DFT results

Bi$_4$WO$_8$Te [Pnc2], gap: HSE06 by r²SCAN with the gap of HSE06, with independent particles -> layer thickness d (OD = 3, λ = 193 nm) 56 nm, n$_{film}$(193 nm) 1.94, imaginary part of the film's refractive index at 193 nm 1.90